First-principles data

crystal & space group & case & method & adsorption energy of N by RPBE [eV] \\
\hline
(112)-oriented tetragonal MnAl$_{3}$ surface & I4/mmm, No. 139 & - & RPBE & -0.17 \\
Y6In3O & Cmc21 & (001) surface & RPBE & -2.74 \\
CaAg2Bi2 & Cmcm & (010) surface & RPBE & 1.71 \\
WCoB & Pnma & (112) surface, slab: large & RPBE & -1.33 \\